Calculated properties

Within rev-vdW-DF2, the band of the symmetric Ru-C stretch of CH bonded to two C and Ru (one mode per cell) at the reacting site after the step RuCp2 → Ru(C5H5)* + C5H5* on Ir(111), with a quarter layer of O in fcc hollows (2×2) (1.0 nm² cell) (remark: such values missed their lab check in r2SCAN+rVV10; the product may have lower forms) is found to have a harmonic vibrational wavenumber ν̃ of 337 cm^-1.
gaseous Al(nBu)Cl2 (name: butyldichloroaluminium) was studied in binary-encounter-Bethe (BEB) theory on Hartree-Fock orbitals with an ωB97M-V threshold (remark: this method missed its lab check), where its maximum of the total ionization cross section σ_ion(E) for electron collisions equals 18.9 Å².
The reaction O-H* + SiCl4 → O-SiCl3* + HCl (first ligand exchange) on a-InGaZnO4 (6.9 OH/nm²) (computational cell spanning 1.16 nm^2) was studied in transition-state theory on r2SCAN+rVV10 (remark: this method missed its lab check on barriers; a higher saddle may lie on the way; one patch of a glass that a learned potential made), where its log10(k/s⁻¹) from the adsorbed state at 400 °C equals 7.3.
an O vacancy near the interface of SiO2 on relaxed Si0.25Ge0.75(001) (1.5 Å into the amorphous SiO2 from interface 1, at a site bonded to 2 Si) was studied in HSE (remark: one site in one model; this method missed its lab check), where its Fermi contact coupling of 29Si at the atom carrying the most spin, charge state +1 equals -275.8 MHz.
A Mg substitutional on Zr (Mg_Zr) in monoclinic ZrO2 (M_tot = 1 μ_B at q = -1, M_tot = 0 μ_B at q = -2) was studied in HISS (remark: one charge is never the lowest (negative U); the host also self-traps holes; such values missed their lab check), where its vertical emission energy for radiative capture of a hole by the defect in charge state -2 equals 0.13 eV and its vertical photoionisation energy for hole release from charge state -1 equals 3.21 eV.
Within rev-vdW-DF2, an ordered monolayer of the silanetriol C6H3F5O3Si (O-H* + R-Si(OH)3 → O-Si(OH)2R* + H2O, R = pentafluorophenyl) on 4H-SiC(0001) with one OH on every top-layer Si atom (coverage 4.07 molecules nm⁻², 2 per surface cell) (remark: this kind of calculation missed its lab check; on the hexagonally stacked one of this polytype's two terraces; such tilts were far too large; the silanes aren't cross-linked) is found to have a mean tilt angle θ of the tails relative to the surface normal of 17 °.
The reaction GaCl3(g) → GaCl2* + Cl* (dissociative adsorption; GaCl2 goes to the As atom and Cl to the Ga atom) at two bonded surface atoms (bare Ga and bare As) on clean GaAs(110) surface (1.35 nm² simulation cell) was studied in rev-vdW-DF2//r2SCAN+rVV10 (remark: not checked against measurements), where its ΔE_ads before reaction (negative if bound) equals -2.00 eV and its energy of reaction, from isolated reactants to product equals -1.56 eV.
As_Se in free-standing monolayer 1T-HfSe2 was studied in HSE (remark: depends on the cell's size; a lower bound, as the guest's own compounds aren't counted; not checked against measurements), where its neutral defect formation energy under Hf-rich conditions, with μ_As referenced to solid As equals 0.30 eV and its neutral defect formation energy under Se-rich conditions, with μ_As referenced to solid As equals 2.62 eV.
the reaction Al(N(CH3)2)2(MeCp)* → Al(N(CH3)2)2* + (MeCp)* on Al-terminated D023-ZrAl3(110) was studied in harmonic transition-state theory on optB88-vdW//rev-vdW-DF2 (remark: the same calculation in rev-vdW-DF2 missed its lab check on barriers), where its log10(kf/s⁻¹) at 200 °C equals 7.6, its log10(kf/s⁻¹) at 300 °C equals 8.5, its log10(kf/s⁻¹) at 400 °C equals 9.1, its log10(k_rev/s⁻¹) at 300 °C, per site at unit coverages equals 5.1 and its log10 of the reactive sticking probability at 300 °C equals 0.0.
Within r2SCAN+rVV10, the etch step *ZnCl + HCl(g) → *ZnCl-Cl + H (on 1 O), where Cl is shared with Zn (HCl splitting its H-Cl bond; once the site has reacted with 1 HCl) on clean wurtzite ZnO(10-10) surface (lateral cell size: 1.34 nm²) is found to have an equilibrium length of the product's new Zn-Cl bond of 2.67 Å.
The etch step (*NH)SiF3 + HF(g) → *NH2 + SiF4(g) (HF breaking the last Si-N back bond) on (101)-oriented α-cristobalite SiO2 with 4.9 single surface silanol groups per square nanometer (lateral cell size: 1.63 nm²) was studied in r2SCAN+rVV10 (remark: the reference surface relaxed to a lower form), where its change in supercell dipole along the outward surface normal, from the pre-reaction surface to the post-reaction surface free of gaseous products equals 0.23 e Å.
Within ωB97M-V//ωB97X-D3(BJ), the gas-phase reaction Mo(MeCp)(CO)(NO) + Si(NH2)(OSiH3)3 → MoH(NHSi(OSiH3)3)(MeCp)(CO)(NO) (second reactant: a molecular model of an amino group on oxide; surface modeled: silicon oxynitride) (remark: not checked against measurements; the path may end in a higher isomer of the product) is found to have a ΔH_rxn at 298 K of -92.9 kJ/mol, a Gibbs free energy change for the reaction at 100 °C and 1 bar of -8.9 kJ/mol, a Gibbs free energy change for the reaction at 200 °C and 1 bar of 14.2 kJ/mol, a Gibbs free energy change for the reaction at 300 °C and 1 bar of 37.1 kJ/mol and a Gibbs free energy change for the reaction at 400 °C and 1 bar of 60.0 kJ/mol.
Within harmonic transition-state theory on r2SCAN+rVV10//rev-vdW-DF2, H2O* → OH* + H* on Ru(0001) precovered with 1.3 cod nm⁻² (1.59 nm² cell, cod: 1,5-cyclooctadiene) (remark: the same calculation in rev-vdW-DF2 missed its lab check on clean surfaces' barriers; any barrier to entering the layer is left out) is found to have a log10 of the reactive uptake coefficient at 300 °C, excluding site blocking by the layer of -2.2.
Within r2SCAN molecular dynamics, the recoil ejection of AlO from the surface of initially bare Al(111), then modified (added O: 21.8 per nm²) (kick along the outward normal to the group AlO as a whole with ligands that it shared with its neighbours, which has 4 Al-Al, 3 Al-O and 2 O-Al bonds to the surface and whose Al lies 0.66 Å below the highest atom, 0.83 nm² cell at 0 K, one trajectory after a recoil of 15.28 eV) is found to have a net potential-energy increase ΔEp after 6.63 fs of 1.52 eV, a net potential-energy increase ΔEp after 13.69 fs of 3.21 eV, a net potential-energy increase ΔEp after 20.09 fs of 4.94 eV, a net potential-energy increase ΔEp after 28.7 fs of 7.11 eV, a net potential-energy increase ΔEp after 39.49 fs of 8.97 eV and a net potential-energy increase ΔEp after 50.92 fs of 10.05 eV.
the product complex of the gas-phase ligand exchange Ti(N(CH3)2)2Cl2 + Zn(C2H5)2 → Ti(N(CH3)2)2(C2H5)Cl + Zn(C2H5)Cl (spin-zero state) was studied in ωB97X-D3(BJ), where its Zn-Cl bond distance (bond that forms during the reaction) equals 2.37 Å and its Zn-Cl Mayer bond order (bond formed by the reaction) equals 0.53.
Within LAK on r2SCAN geometries, an O atom (bonded to 1 In, 1 Ga and 1 Zn; 3.55 Å from the defect) at interstitial H (charge -1; as a hydroxyl; nearest metals Ga at 2.3 Å, Ga at 2.6 Å, Zn at 2.6 Å, Ga at 2.7 Å and In at 2.9 Å) in amorphous oxide with a metal composition of In:Ga:Zn = 3:2:1 (remark: such values missed their lab check; a learned potential made the glass; it may ionize in a larger cell; metals trap two of the electrons, and in HSE06 such forms are almost never as stable as charge +1) is found to have a nuclear quadrupole coupling constant C_Q of ¹⁷O of 5.71 MHz.
In2O3 (Ia-3) with Tl on 1.56% of the In sites (4.8×10²⁰ cm⁻³) (periodic array of neutral dopants, site beside 6 O, at the undoped r2SCAN lattice, site symmetry 2, no spin-orbit coupling) was studied in TASK on r2SCAN geometries (remark: not checked against measurements), where its calculated undoped band-gap energy Eg0 equals 2.666 eV.
Within r²SCAN, an O atom (bonded to 3 In; 3.34 Å from the defect) at interstitial H (charge -1; as H on metal; nearest metals In at 1.8 Å, In at 2.8 Å, Zn at 2.9 Å, Ga at 3.2 Å and In at 3.2 Å) in amorphous In-Ga-Zn oxide (In:Ga:Zn = 10:1:1) (remark: such values missed their lab check; a learned potential made the glass; usually not the lowest form at this charge; includes a lasting rearrangement of the glass) is found to have a nuclear quadrupole coupling constant C_Q of ¹⁷O of 5.19 MHz and a η (EFG) of 0.12.
Within RPBE, substitutional Zr (Zr_Co) in fcc Co (remark: this method missed its lab check) is found to have a hydrostatic strain-induced shift in formation energy at ΔV/V = -1.5% of 180 meV, a hydrostatic strain-induced shift in formation energy at ΔV/V = +1.5% of -174 meV, a strain-induced change in formation energy, (111) biaxial strain of -2% of 354 meV, a strain-induced change in formation energy, (111) biaxial strain of +2% of -331 meV, a formation energy change ΔE_form (uniaxial stress ∥ [100], -1% strain) of 32 meV and a formation energy change ΔE_form (uniaxial stress ∥ [100], +1% strain) of -32 meV.
Within RPBE at r2SCAN's lattice, a H–Sn defect pair (H_i–Sn_C) in cubic diamond (C) (charge +1, nearly C3v symmetry, local vibrational mode: the 2nd highest of 2, a bend or wag of H across its bond to C, 2-fold degenerate) is found to have an ω_harm of 1512 cm^-1.
Within r²SCAN, an O atom (bonded to 4 In at 2.10 to 2.38 Å) in a-In-Ga-O (cation ratio In:Ga = 3:1) (no defects, quench #5) (remark: such values missed their lab check; a learned potential made the glass) is found to have a nuclear quadrupole coupling constant C_Q of ¹⁷O of -3.04 MHz and a η (EFG) of 0.59.
the aqueous cleavage of the Si-O bond of Si(OH)F2-OSiH3 (a cluster model of SiO2) by H3PO4 (no further explicit waters, etchant at 1 mol/L, associative path) was studied in ωB97M-V/C-PCM//B3LYP-D4 (remark: this method missed its lab check), where its G_rel of the reactant complex (RC) at 25 °C, with the infinitely separated reactants set to zero equals 17.0 kJ/mol, its first transition-state free energy referenced to the reactants at infinite separation (silicon–oxygen bond formation, 25 °C) equals 27.0 kJ/mol, its relative Gibbs energy of intermediate 1 (adduct, 25 °C, separated reactants = 0) equals 23.0 kJ/mol, its ΔG of TS2 vs. separated reactants (H transfer, 25 °C) equals 52.7 kJ/mol, its ΔG of the second intermediate vs. separated reactants (adduct, 25 °C) equals 48.3 kJ/mol and its free energy at 25 °C of the third activated complex (cleavage of the Si-O bond) with the separated reactants taken as zero equals 53.1 kJ/mol.
Within r²SCAN, near-interface oxygen vacancy in a-Al2O3/a-SiO2 (0.9 Å into the amorphous SiO2 from interface 1, total charge 0, reaction: Si-Si + HF → Si-F + H-Si) (remark: one path at one site in one model; not checked against measurements) is found to have an IS energy referenced to the separated reactants, neutral site and gas-phase HF of -0.34 eV, an apparent activation energy relative to the separated neutral site and gas-phase HF of 1.47 eV and a final-state energy relative to the isolated neutral site and gas-phase HF of -0.39 eV.
Within RPBE//r2SCAN+rVV10, the etch step *TiF + *O + HF(g) + HF(g) → *TiF-F + *O-H + HF(g) (HF splitting its H-F bond over TiF and O, with a second HF as the proton's relay) on fluorinated anatase-phase TiO2(001) with 4.7 nm⁻² of terminal F (in-plane supercell area: 1.28 nm2) (remark: not checked against measurements; a higher saddle may lie on the way; the saddle covers only a later part of the step) is found to have a forward activation barrier from an intermediate state of 0.48 eV, a transition state energy with respect to the separated reactants of 0.13 eV and a max_(i<j) (Ej − Ei) along the reaction path, including desorption of 0.48 eV.